Simulation summary

At the B2GP-PLYP-D3(BJ)//ωB97X-D3(BJ) level, gaseous MoCl(NCMe)2⁺ (quintet, rearranged, cation of: bis(acetonitrile)chloromolybdenum) shows an E_el(S = 1) − E_el(S = 2) of 0.31 eV.